formula, space group, method, remark, enthalpy of mixing ΔH_mix from the I41/amd end members GdNbO4 and YNbO4 [meV atom⁻¹]
tetragonal GdYNb2O8, I-4m2, BEEF-vdW, doubtful: it includes the strain energy of another functional's geometry, 1.120